We ran r²SCAN on CoNiSi in P4/nmm, #129 (keeping the RuCoSi lattice) and found that its electronic DOS in a window of about ±0.2 eV centered on the Fermi energy is 0.718 states/eV per atom, its spin polarisation near the Fermi level is -74.47 % and its largest local magnetic moment (spin contribution) is 1.021 μ_B. We ran TPSS on TiNbSe in P4/nmm and found that its electronic DOS in a window of about ±0.2 eV centered on the Fermi energy is 0.619 states/eV per atom.